DFT results

[HSE06 (VASP, on relaxed structures, arrangements: 3)] B diffusion along the Si³⁺-Si³⁺-O path at the Si(001)/SiO2 interface (model B, entry 2, Si-Si bond length 2.26 Å, Si-O-Si bond angle 125°): formation energy relative to the atom in crystalline Si = 4.13 eV
[DFT-HSE06] O–Si(IV)–O pathway for silicon migration at the interface between (001) silicon and SiO2 at a strain of +0.7% (model A, around site 18, 144° and 154° Si–O–Si angles): formation energy relative to the atom in crystalline Si = 2.84 eV, energy change in the hop = 1.36 eV, migration barrier = 2.01 eV
[HSE06 (VASP, on relaxed structures, repeats: 1x2x1)] C hopping along Si⁰-Si³⁺-O at a Si(110)/SiO2 interface, model G (entry 17: Si-Si 2.33 Å, Si-O-Si 136°): formation energy relative to the atom in crystalline Si = 0.59 eV
[r2SCAN (CP2K, on a learned potential's structure, repeats: 2x2x1, spin orbit: False)] As hopping along O-Si⁴⁺-O at a Si(111)/SiO2 interface, model A (around 14: Si-O-Si 139° and 118°): formation energy relative to the atom in crystalline Si = 3.71 eV